DFT results

An In atom (neighbours O at 2.10, 2.12, 2.15, 2.16, 2.23 and 2.56 Å; nearest metal Ga at 3.09 Å; 2.56 Å from the defect) at interstitial H (charge +1; as a hydroxyl; nearest metals Zn at 2.5 Å, In at 2.6 Å, Zn at 2.6 Å, In at 2.8 Å and In at 3.0 Å) in amorphous InGaZnO4 of low density (4.75 g/cm³) was studied in r²SCAN (remark: not checked against measurements; a learned potential made the glass; without the cell's charged background, about 0.2 eV higher per unit of positive charge; with the core hole its sign may differ), where its initial-state In 1s binding-energy shift (relative to its element's mean in the defect-free film) equals 0.34 eV and its initial-state In 1s binding-energy shift (relative to the same atom without the defect) equals 0.58 eV.